Simulation summary

1. ZrO2, tetragonal, S.G. P42/nmc, C on 1.56% of anion sites, compensating O vacancies on 1.56% of O sites, stress-free, Zr32CO62 cell: r²SCAN (remark: the same calculation in r2SCAN+rVV10 missed its lab check) relative energy with respect to the ferroelectric Pca2_1 phase 7.8 meV per formula unit
2. vanadium silicide VSi2 (No. 180), interstitial Br (Br(i)) diffusion, at rest Br takes a site of Si and pushes that atom out, at the highest saddle for diffusion in three dimensions, Br next to 2 V and 6 Si, host Si displaced off the lattice sites: r²SCAN Br Bader charge -1.08 e, Bader atomic volume of bromine 16.6 Å3
3. reaction Al(N(CH3)2)* → Al* + N(CH3)2* on Al/Rh-terminated RhAl(110) precovered with 4.0 Cl per nm², 1.01 nm² cell: harmonic transition-state theory on optB88-vdW//rev-vdW-DF2 (remark: the same calculation in rev-vdW-DF2 missed its lab check on clean surfaces' barriers; the barrier may be too high, as the path starts above the reactants' lowest state; the layer rearranges into a higher form than its reference, and a lower one may exist) log₁₀ of the forward rate constant k_f (s⁻¹) at 200 °C -5.1, log₁₀ of the forward rate constant k_f (s⁻¹) at 300 °C -2.1, log₁₀ of the forward rate constant k_f (s⁻¹) at 400 °C -0.1
4. wurtzite AlN (P63mc), B on Al's site next to C on N's site, charge +2, Cs symmetry, local vibrational mode: the 2nd highest of 2: HSE06 at r2SCAN's lattice harmonic wavenumber 1030 cm-1
5. tetragonal SrTiO3, Ti vacancy (VTi), net spin 1 μB at charge -3 and 0 μB at charge -4: HSE06 + one-dimensional multiphonon theory (remark: one charge is never the lowest (negative U); depends on the cell's size; may include a distortion of the host itself; from an extrapolated curve; other routes probably dominate; such values missed their lab check badly, and real capture can be far faster) hole capture cross section by direct multiphonon emission at room temperature for the defect in charge state -4 2.9e-19 cm², hole capture cross section by direct multiphonon emission at 150 K for the defect in charge state -4 4.1e-20 cm², hole capture cross section by direct multiphonon emission at 450 K for the defect in charge state -4 7.5e-19 cm², nonradiative hole capture coefficient at room temperature, direct multiphonon emission, for a centre initially in charge state -4 1.9e-12 cm³/s, local Arrhenius activation energy of the cross-section for capturing a hole at charge -4, near 300 K 0.07 eV
6. cubic Sc2O3 (Ia-3), Mg on Sc's site next to N on O's site, charge +3, C1 symmetry: PBEsol at r2SCAN's lattice mean N–O distance (defect N to 2 O neighbours) 1.360 Å, mean Mg–O distance (defect Mg to 3 O neighbours) 2.012 Å
7. isolated slab with 5 metal-atom layers built from bulk P42/nmc HfO2 in the (101) orientation, indexed on a 3.6 × 3.6 × 5.2 Å cell, with 5 H2O taken up on each face per 45 Å² cell: r2SCAN+rVV10 (remark: not checked against measurements; it may have no barrier to the lower form; only metastable) mean Bader charge q_B of surface H2O ligands bound to 1 metal centre -0.02 e
8. low-density amorphous InGaZnO4 (4.75 g/cm³), H atom (neighbours Zn at 1.58 Å (which has 3 O); nearest O at 2.53 and 3.04 Å; H at 1.54 Å) at two interstitial H from a split H2 (charge 0; as one H on metal and a hydroxyl; the metals nearest to either H are Zn at 1.6 Å, Ga at 2.5 Å, Zn at 2.5 Å, Ga at 3.2 Å and In at 3.7 Å): LAK on r2SCAN geometries (remark: such values missed their lab check, which had only other elements; a learned potential made the glass) ²H quadrupole coupling constant C_Q 0.064 MHz, electric-field-gradient (EFG) asymmetry η 0.21
9. Cu(H2PO4)2(H2O)⁻ (aq), trigonal planar, singlet, ligand bound by 2 phosphoryl O, protonated at phosphoryl O ×4; ligand, in any protonation state: phosphate: B3LYP-D4/C-PCM with no outer waters minimum Cu–O_phosphoryl distance 1.993 Å, longest Cu–O(phosphoryl) distance 2.001 Å, copper–water bond length 2.131 Å
10. C (Fd-3m), Mg on C's site next to Sn on C's site, charge +1, spin 1/2, about Cs symmetry: r2SCAN on HSE06 geometries net unpaired spin on all carbon atoms combined 0.98 electrons, net unpaired spin on all magnesium atoms combined 0.01 electrons, net unpaired spin on all tin atoms combined 0.01 electrons
11. OH/NH-terminated β-Si3N4(0001) with 6.0 OH nm⁻² and 6.0 NH nm⁻², C atom (in C16H40N4Ta, which has no bond to the surface; bonded to 3 H and C; one of 9 alike) of reacted Ta(NtBu)(NEt2)3 (turned into C16H40N4Ta (with H from the slab, with no bond to the surface)), coverage 0.67 per nm²: PBEsol ΔSCF on r2SCAN+rVV10 geometries (remark: not checked against measurements; the surface is metastable, as it has a lower form; other products may be lower) core-level C 1s binding-energy shift (relative to C bonded to 3 H and C in gaseous Ta(NtBu)(NEt2)3, a mean over 9 such atoms) 0.86 eV
12. hafnon (HfSiO4), Sb dopant on a Hf site (SbHf), charge 0, spin 1/2, about D2d symmetry, nucleus: Sb with 8 O at 2.15 to 2.32 Å, part of the defect and with the most spin: HSE (remark: this charge is never the stable one) electric quadrupole coupling eQV_zz/h of the antimony-121 nucleus -53.4 MHz, EFG asymmetry (V_xx − V_yy)/V_zz 0.00, net spin within the atom's Voronoi cell 0.355 electrons, s-projected spin magnetization within the atom's PAW sphere 0.468 electrons, N_p↑ − N_p↓ in the atom's PAW sphere -0.005 electrons, d contribution to the site's PAW-sphere spin magnetisation -0.004 electrons
13. CF2(ads) → CF(ads) + F(ads) on the Mo(110) surface: optB88-vdW//rev-vdW-DF2 (remark: not checked against measurements) reaction energy with each species adsorbed separately -2.40 eV
14. ferroelectric o-phase (Pca21) HfO2 (001) layer between two grounded Mo (110) contacts, 8 cation planes thick, bcc Mo strained to fit the film, abrupt single-domain model, polarization counted from cubic fluorite, with 1/2 N added for each outermost cation at its top interface, polarized toward the top interface: PBEsol on r2SCAN+rVV10 geometries (remark: not checked against measurements; includes any change in the interface's reconstruction) formation energy with respect to the stoichiometric interface and N2 at 0 K, without corrections -2.11 eV per N added
15. N2O(ads) on clean Cu(100), coverage 0.99 per nm², reacted: split into N2 (on Cu) and O (on Cu), 1 N-O bond opened: rev-vdW-DF2 (remark: the same calculation in r2SCAN+rVV10 missed its lab check; other products may be lower) reactive adsorption energy from the gas (negative if exothermic) -2.52 eV
16. In-Ga-Zn oxide (amorphous, 3:1:1 metal atomic ratio), O atom (bonded to 4 In at 2.17 to 2.27 Å), defect-free, quenched sample 6: HSE06 on r2SCAN geometries (remark: such values missed their lab check; a learned potential made the glass) ¹⁷O quadrupolar coupling constant C_Q -2.42 MHz
17. In-Ga-Zn oxide (amorphous, 2:3:1 metal atomic ratio), O atom (neighbours Ga at 1.79 Å (which has 4 O), In at 2.08 Å (5 O), In at 2.11 Å (6 O)), defect-free, quenched sample 8: LAK ΔSCF on r2SCAN geometries (remark: not checked against measurements; a learned potential made the glass) O 1s core-level binding energy shift relative to the O average in the defect-free film -0.02 eV
18. In-Ga-Zn oxide (amorphous, 1:4:1 metal atomic ratio), O atom (neighbours Ga at 1.81 Å (which has 4 O), Zn at 1.92 Å (4 O), Zn at 1.97 Å (4 O); 2.63 Å from the defect) at an O vacancy (charge +2; the missing O was bonded to 2 Ga and 2 Zn; nearest metals Ga at 2.0 Å, Zn at 2.4 Å, Ga at 2.8 Å, Zn at 2.9 Å and Zn at 3.3 Å), 1 eV broadening, energy scale calibrated to ZnO's measured peak: r2SCAN with half a core hole (remark: such values missed their lab check; a learned potential made the glass) onset energy of the oxygen K-edge NEXAFS spectrum at the 0.25 Mb level 532.17 eV, O K-edge XAS intensity-weighted average energy (IWAE, 528–548 eV) 539.15 eV, X-ray absorption peak energy E_p (O K edge, 1st of 6 peaks) 534.0 eV, O K-edge XAS peak position (peak 2 of 6) 535.8 eV, O K-edge absorption peak energy (3rd of 6 peaks) 537.4 eV, position of the 4th of 6 absorption peaks at the O K edge 538.6 eV
19. O vacancy with 2 added H near the interface of Al2O3 on As-terminated GaAs(001), 1.8 Å into the amorphous Al2O3 from interface 1, the upper As-terminated (001) face of GaAs against Al2O3: TASK (remark: one site in one model; a metastable level in HSE06; the passivant doesn't stay bonded at the defect; its depth differs with its charge; the same calculation in HSE06 missed its lab check) (+2/+1) charge transition level above the VBM of GaAs 0.55 eV
20. low quartz (SiO2), Sn–Na complex (Sn(Si)–Na(i)), charge +1: r²SCAN (remark: such values missed their lab check) silicon 2p initial-state core-level shift (CLS) in binding energy with respect to the pristine crystal, for the one atom with the lower value among 2 inequivalent types 4.0 Å from the center of the defect 0.53 eV, initial-state Si 2p core-level binding energy shift relative to the pristine crystal for an atom 4.0 Å from the defect center (higher value of 2 inequivalent site types at that distance) 0.88 eV
21. the reaction CHNH2* → CNH2* + H* on Si-terminated Mo5Si3(110): harmonic transition-state theory on r2SCAN+rVV10//rev-vdW-DF2 (remark: the same calculation in rev-vdW-DF2 missed its lab check on barriers) log₁₀ of the forward rate constant k_f (s⁻¹) at 200 °C 7.9, log₁₀ of the forward rate constant k_f (s⁻¹) at 300 °C 9.0, log₁₀ of the forward rate constant k_f (s⁻¹) at 400 °C 9.8, log10 of the site-normalized backward rate constant in s⁻¹ at unit coverages, 300 °C 3.5
22. H-passivated Si0.5Ge0.5(100)-2×1 (one H on every dimer atom) after an uptake of 2.4 HCl/nm², recoil ejection of H from the surface, kick along the outward normal to the H atom, which has 1 H-Ge bond to the surface and lies 1.84 Å below the highest atom, 1.22 nm² cell at 0 K, one trajectory after a recoil of 3.322 eV: r2SCAN molecular dynamics restoring force on the hydrogen atom at t = 2.26 fs 2.70 eV/Å, restoring force on the hydrogen atom at t = 5.28 fs 2.19 eV/Å, restoring force on the hydrogen atom at t = 9.81 fs 0.68 eV/Å, restoring force on the hydrogen atom at t = 16.26 fs 0.27 eV/Å, restoring force on the hydrogen atom at t = 24.59 fs 0.10 eV/Å
23. atomic silicon on the (111) surface of ferromagnetic nickel, 2.1 Si atoms/nm², most stable site: rev-vdW-DF2 largest atomic displacement in the host lattice 0.06 Å, lattice distortion energy of the host 0.05 eV
24. corundum (Al2O3), C–C complex (CAl–CAl), charge +3, spin 1/2, about C1 symmetry, nucleus: Al with 6 O at 1.83 to 2.00 Å, 1.89 Å from the atom with the most spin: HSE (remark: the isotropic part lacks core polarization) smallest-magnitude principal component of A(²⁷Al) -21.7 MHz, principal ²⁷Al hyperfine coupling of second-largest magnitude -24.5 MHz, principal ²⁷Al hyperfine coupling of largest magnitude -25.1 MHz